Computed values

PBE predicts that cubic Cs-Tl compound Cs2Tl in Fm-3m, #225 has an energy of formation of 0.06 eV per atom.

r2SCAN gives CoNi2Pt in I4/mmm an energy of formation of -0.07 eV per atom.

r2SCAN predicts that tetragonal Ti-Zn-Ga compound TiZnGa2 in P4/mmm, #123 has an energy of formation of -0.41 eV per atom.

r2SCAN gives orthorhombic NaCeC2O6 in Pmc21, #26 an energy of formation of -2.28 eV per atom.

r2SCAN0 gives CaZrF6 in Ia-3 an energy of formation of -4.19 eV per atom.

r2SCAN gives hexagonal Tc-Os compound Tc3Os in P63/mmc, #194 an energy of formation of -0.07 eV per atom.

r2SCAN+U gives orthorhombic NaFe2P2O8 in Pmma, #51 an energy of formation of -2.22 eV per atom.

r2SCAN gives tetragonal Ce-Pa-Sc compound Ce3PaSc2 in I41/amd, #141 an energy of formation of 0.10 eV per atom.

r2SCAN gives K2NaAlAs2O6 in P-3m1 an energy of formation of -1.96 eV per atom.

r2SCAN predicts that tetragonal Gd-Ag-Au compound Gd2AgAu2 in I4mm, #107 has an energy of formation of -0.66 eV per atom.

r2SCAN predicts that orthorhombic NbBF8 in Pmmn, #59 has an energy of formation of -3.17 eV per atom.

r2SCAN gives monoclinic cesium silver copper fluoride (CsAgCuF6) in C2/c, #15 an energy of formation of -1.93 eV per atom.

r2SCAN gives Li4VO4F in Cc an energy of formation of -2.67 eV per atom.

In experiments on LiN3 (C2/m), the formation enthalpy is 2.6 kcal/mol (298 K). r2SCAN predicts that monoclinic lithium azide in C2/m, #12 has an energy of formation of -0.17 eV per atom.

PBE gives orthorhombic manganese iron cobalt silicide (Mn3Fe4Co2Si3) in Imm2, #44 an energy of formation of -0.35 eV per atom.

r2SCAN predicts that Li10Zn2O7 in P-1 has an energy of formation of -1.90 eV per atom.